DFT results

Calculations on the neutral point defect V_{Br} in Br6 Cs2 Fe1 Na1 [I4/mmm] (calculated in a cell of 30 atoms) with DFT-r2SCAN (remark: not the ground state) yield a net spin moment of the cell of 14 μB and a largest spin moment on one atom of 3.949 μB.